Calculated properties

thortveitite-type Sc2Ge2O7; PBE0; computed min. direct gap 7.107 eV
MnCa2O3 [Immm], in the Ca2CuO3 lattice; DFT-HSE06; computed energy gap 0.00 eV